{"compound": "gas-phase dissociation YCl2(OEt) → YCl2 + OEt", "method": "ωB97M-V//ωB97X-D3(BJ)", "remark": "not checked against measurements; a structure keeps a stray imaginary mode", "bond dissociation energy at 0 K [eV]": 5.04}
{"compound": "gas-phase diatomic ReI dissociating to Re + I", "method": "r²SCAN-D4//ωB97X-D3(BJ)", "remark": "not checked against measurements; includes a large, rough spin-orbit shift; a ground state's spin is unsure", "bond dissociation energy at 0 K [eV]": 2.53}
{"compound": "dissociation of Si(O)HBr into Si(O)H and Br in the gas phase", "method": "B2GP-PLYP-D3(BJ)//ωB97X-D3(BJ)", "remark": "not checked against measurements", "bond dissociation energy at 0 K [eV]": 3.70}
{"compound": "gas-phase dissociation InHMeCl → InHMe + Cl", "method": "CCSD(T)//ωB97X-D3(BJ)", "remark": "not checked against measurements", "bond dissociation energy at 0 K [eV]": 4.27}
{"compound": "gas-phase dissociation AlMe(OMe)2 → AlMe(OMe) + OCH3", "method": "ωB97M-V//ωB97X-D3(BJ)", "remark": "not checked against measurements", "bond dissociation energy at 0 K [eV]": 4.95}
{"compound": "dissociation of ZrCl4 into ZrCl3 and Cl in the gas phase", "method": "ωB97M-V//ωB97X-D3(BJ)", "remark": "not checked against measurements", "bond dissociation energy at 0 K [eV]": 4.85}
{"compound": "bond scission in a free Co(SiCl3)(CO)3 molecule to form Co(SiCl3)(CO)2 and CO", "method": "B2GP-PLYP-D3(BJ)//ωB97X-D3(BJ)", "remark": "not checked against measurements; the double hybrid and the other functionals disagree; a ground state's spin is unsure", "bond dissociation energy at 0 K [eV]": 2.92}
{"compound": "gas-phase dissociation RhMe2 → RhMe + CH3", "method": "B2GP-PLYP-D3(BJ)//ωB97X-D3(BJ)", "remark": "not checked against measurements; a ground state's spin is unsure", "bond dissociation energy at 0 K [eV]": 2.38}
{"compound": "the gas-phase dissociation InMe2(OAc) → InMe(OAc) + CH3", "method": "r²SCAN-D4//ωB97X-D3(BJ)", "remark": "not checked against measurements", "bond dissociation energy at 0 K [eV]": 2.49}
{"compound": "bond scission in a free FeF(CO) molecule to form FeF and CO", "method": "ωB97M-V//ωB97X-D3(BJ)", "remark": "not checked against measurements; a ground state's spin is unsure", "bond dissociation energy at 0 K [eV]": 1.22}
{"compound": "gas-phase dissociation GeMe2(vinyl) → GeMe(vinyl) + CH3", "method": "ωB97M-V//ωB97X-D3(BJ)", "remark": "not checked against measurements", "bond dissociation energy at 0 K [eV]": 1.94}
{"compound": "the gas-phase dissociation SiHMe3 → SiHMe2 + CH3", "method": "ωB97M-V//ωB97X-D3(BJ)", "remark": "not checked against measurements", "bond dissociation energy at 0 K [eV]": 3.95}
{"compound": "gas-phase dissociation PCl2(OiPr) → PCl(OiPr) + Cl", "method": "B2GP-PLYP-D3(BJ)//ωB97X-D3(BJ)", "remark": "not checked against measurements", "bond dissociation energy at 0 K [eV]": 3.50}
{"compound": "the gas-phase dissociation C3H6 → allyl + H", "system": "parent molecule: propene, allyl: allyl radical", "method": "PBE0-D3(BJ)//ωB97X-D3(BJ)", "remark": "not checked against measurements", "bond dissociation energy at 0 K [eV]": 3.53}
{"compound": "gas-phase dissociation Mo(iPrCp) → Mo + iPrCp", "method": "ωB97M-V//ωB97X-D3(BJ)", "remark": "not checked against measurements", "bond dissociation energy at 0 K [eV]": 2.28}
{"compound": "the gas-phase dissociation GeMeBr → GeBr + CH3", "method": "r²SCAN-D4//ωB97X-D3(BJ)", "remark": "not checked against measurements", "bond dissociation energy at 0 K [eV]": 2.48}
{"compound": "the gas-phase dissociation AlH2(nBu) → AlH2 + nBu", "method": "r²SCAN-D4//ωB97X-D3(BJ)", "remark": "not checked against measurements", "bond dissociation energy at 0 K [eV]": 3.04}
{"compound": "gas-phase dissociation Zr(NEtMe) → Zr + NEtMe", "method": "CCSD(T)//ωB97X-D3(BJ)", "remark": "not checked against measurements; a ground state's spin is unsure; an atom's spin-orbit lowering may be too small", "bond dissociation energy at 0 K [eV]": 3.61}
{"compound": "gas-phase dissociation Sb(vinyl)3 → Sb(vinyl)2 + C2H3", "method": "PBE0-D3(BJ)//ωB97X-D3(BJ)", "remark": "not checked against measurements", "bond dissociation energy at 0 K [eV]": 2.60}
{"compound": "dissociation of LaOCl into LaO and Cl in the gas phase", "method": "ωB97M-V//ωB97X-D3(BJ)", "remark": "not checked against measurements", "bond dissociation energy at 0 K [eV]": 5.00}
{"compound": "the gas-phase dissociation AlEt2Cl → AlEt2 + Cl", "method": "r²SCAN-D4//ωB97X-D3(BJ)", "remark": "not checked against measurements", "bond dissociation energy at 0 K [eV]": 5.20}
{"compound": "dissociation of SF5 into SF4 and F in the gas phase", "method": "CCSD(T)//ωB97X-D3(BJ)", "remark": "not checked against measurements", "bond dissociation energy at 0 K [eV]": 1.61}
{"compound": "bond scission in a free HfCl3(NC4H8) molecule to form HfCl3 and NC4H8", "system": "ligand: pyrrolidino", "method": "PBE0-D3(BJ)//ωB97X-D3(BJ)", "remark": "not checked against measurements", "bond dissociation energy at 0 K [eV]": 4.07}
{"compound": "bond scission in a free CoF2(NH2) molecule to form CoF2 and NH2", "method": "CCSD(T)//ωB97X-D3(BJ)", "remark": "not checked against measurements", "bond dissociation energy at 0 K [eV]": 1.72}